Computed values

compound & symmetry & system & functional & remark & result & measured \\
\hline
Ru₃Co₂ & I4/mmm & uniaxially strained by +1.2% along [001] & DFT-r2SCAN & doubtful: it relaxed to a cell whose proportions differ from the given one's by over 8% & average volume per atom 12.7 Å³ per atom & - \\
YMn₂Ga₂ & P4/nmm & - & DFT-r2SCAN & - & degree of spin polarisation around E_F -7.19 %; largest on-site spin moment 3.696 μ_B & - \\
C₂₀H₈N₂S₄ & P2₁ & at 6 GPa & HSE12 & - & theoretical band gap 2.23 eV & - \\
Sr4Ag3Ga & Pmm2 & - & r2SCAN+SOC & - & formation energy per atom -0.32 eV per atom & - \\
C4H11NO2Te & Pmn21 & - & rVV10 & - & hole conductivity effective mass (directional harmonic mean) 1.397 mₑ & - \\
Tl2Cu2STe & Amm2 & - & DFT-PBEsol & - & average volume per atom 25.7 Å³ per atom & - \\
Mg₂Ta₂O₇ & C2/m & uniaxially strained by -1.5% along [100] & rev-vdW-DF2 & - & hole conductivity effective mass (directional harmonic mean) 1.608 mₑ & - \\
Sc₂Cu₂Al & Immm & - & DFT-HSE06 & - & formation energy per atom -0.36 eV per atom & - \\
Sr2PdH4 & I4/mmm & - & DFT (LDA) & - & hole conductivity effective mass (directional harmonic mean) 1.014 mₑ; Voigt–Reuss–Hill shear modulus 25.72 GPa; Young's modulus (Voigt–Reuss–Hill average) 65.61 GPa; C11 95.15 GPa; C12 23.90 GPa & - \\
In₃Ga₃P₂As₄ & P3m1 & - & PET-MAD-S 1.6 (machine-learned potential) & - & average volume per atom 24.7 Å³ per atom & - \\
Ge₂SeTe & R3m & R3m configuration, 40% heteroatomic pairs & HSEsol & - & theoretical band gap 0.42 eV & - \\
Ta2Nb9 & C2/m & - & DFT-r2SCAN & - & a-axis lattice constant 13.62 Å; b lattice parameter 4.675 Å; cell length c 7.175 Å; crystallographic density D_x 10.05 g/cm3; average nearest-neighbor distance 2.835 Å; angle between the a and c axes of the conventional cell 120.0 degrees & - \\
WC2 & R-3m & - & PET-OMat-S (machine-learned potential) & - & C11 561.7 GPa; C12 283.9 GPa; C13 274.4 GPa; C33 764.5 GPa; C44 -15.62 GPa & - \\
Pd₂GeSi & Pmc2₁ & in the unit cell of Ni₂GeSi & DFT-PBEsol & - & DOS within ~0.2 eV of E_F 0.215 states/eV per atom & - \\
Zr5AlC2 & P-6m2 & - & DFT-PBEsol & - & DOS within ~0.2 eV of E_F 0.432 states/eV per atom & - \\
ScCl₃ & P6₃/m & - & GW (G0W0@PBE) & - & theoretical band gap 5.92 eV & - \\
Hf2IrAl5 & C2/m & - & DFT-PBEsol & - & formation energy per atom -0.35 eV per atom & - \\
Co₂Pd₂Cu₃ & Imm2 & - & EAM (force field) & - & lowest optical phonon frequency at Γ (imaginary shown as negative) 49.19 cm^-1 & - \\
CaBF5 & Pmn21 & - & DFT-r2SCAN & - & average volume per atom 10.7 Å³ per atom & - \\
YP & Pm3̄m & - & DFT-r2SCAN & - & formation energy per atom -1.25 eV per atom & YP (NaCl type, Fm-3m): formation enthalpy -73.7 kcal/mol, or -1.6 eV/atom \\
USbBi & P4/nmm & +2.4% (001) biaxial strain & HISS & - & DOS within ~0.4 eV of E_F 0.309 states/eV per atom; largest on-site spin moment 2.066 μ_B & - \\
rhombohedral double perovskite Ba₂BiSbO₆ & - & - & DFT-r2SCAN & - & electron effective mass m* 0.36 mₑ & - \\
ZrTiPd2Si2 & R3m & - & DFT-r2SCAN & - & electron effective mass m* 0.96 mₑ & - \\
PdAuAl₂ & Fm3̄m & - & WC & - & DOS within ~0.4 eV of E_F 0.218 states/eV per atom & - \\